Calculated properties

| compound | space group | case | theory | remark | result |
|---|---|---|---|---|---|
| the reaction Pt(CH3)3Cp(g) + 2 HCHO(g) → Pt(s) + 4 C2H2(g) + 2 CO(g) + 5 H2(g) | - | - | ωB97M-V with measured sublimation enthalpies | this method missed its lab check | Δ_rH(298 K) 7.19 eV |
| β-Si3N4(0001) functionalized with NH2 at 6.0/nm² and NH at 6.0/nm² | - | band of the Si-N stretch of NH2 bonded to Mo and Si (one mode per cell) at the reacting site after the step Mo(CO)6 → Mo(CO)5* + CO, 1.5 nm² supercell | PBEsol | not checked against measurements; the product may have lower forms | surface-normal component of the infrared intensity per cell 51 km/mol |
| amorphous In-Zn oxide (In:Zn = 1:5) | - | O atom (bonded to 4 Zn; 3.76 Å from the defect) at an O vacancy (charge +2; the missing O was bonded to 4 Zn; nearest metals Zn at 2.1 Å, Zn at 2.4 Å, Zn at 2.5 Å, Zn at 3.1 Å and Zn at 3.2 Å) | r2SCAN | such values missed their lab check; a learned potential made the glass; includes a lasting rearrangement of the glass | ¹⁷O quadrupole coupling constant (C_Q) -2.54 MHz; EFG tensor asymmetry 0.20 |
| WC | P-6m2 | Ir migration by the interstitial mechanism | r2SCAN | not checked against measurements | migration energy in the (001) plane 0.91 eV; upper bound on the 3D migration barrier 3.61 eV; highest saddle-point energy along the Ir diffusion path relative to bulk Ir 12.55 eV |
| amorphous oxide of Ga and Zn in the atomic ratio 1:2 | - | Zn atom (bonded to 4 O at 1.92 to 2.01 Å), sample 7, generated by quenching, no defect introduced | r2SCAN | such values missed their lab check; a learned potential made the glass; the sign means little, as η is near 1 | C_Q(⁶⁷Zn) -14.9 MHz; EFG tensor asymmetry 0.99 |
| hydroxylated wurtzite ZnO(10-10) with 3.0 on-top OH, 3.0 μ-OH and 3.0 H2O per square nanometre | - | Zn atom (in C2H5Zn; bonded to C, and to 2 O of the surface) of the adsorbed product of the step O-H* + ZnEt2 → O-ZnEt* + C2H6, areal coverage of 0.75 per square nanometer | r2SCAN on r2SCAN+rVV10 geometries | the product may have lower forms | Zn Bader charge (ground state) 0.99 e; Q_Bader of Zn (final state, incl. core-hole charge) 1.55 e; core-hole-induced increase in the adsorbate's Bader electron count (overestimates CT) 0.25 |
| subsurface interstitial O under the Si-terminated ZrSi2(021) surface | - | axes c < a < b, 1.6 O atoms/nm², most stable site 2.58 to 5.16 Å deep | rev-vdW-DF2 | - | O vibrational frequency (lowest of three modes, frozen lattice) 216 cm-1; O vibrational frequency (second highest of three modes, frozen lattice) 433 cm-1; O local vibrational mode (LVM) frequency, highest of three, host frozen 725 cm-1 |
| monoclinic ZrO2 | - | substitutional Cl impurity at the O site adjacent to a substitutional Ta impurity at the Zr site, charge 0, spin 1, on the O site with 3 Zr at a mean 2.09 Å, about C1 symmetry, nucleus: O with 2 Zr at 2.05 to 2.08 Å and 1 Ta at 2.14 Å, 2.14 Å from the atom with the most spin | HSE06 | - | oxygen-17 hyperfine interaction tensor eigenvalue closest to zero -0.11 MHz; ¹⁷O A-tensor eigenvalue of intermediate magnitude 2.61 MHz; principal component of A(¹⁷O) with the largest absolute value 5.40 MHz; core-polarization contribution to the ¹⁷O isotropic hyperfine coupling constant 0.63 MHz |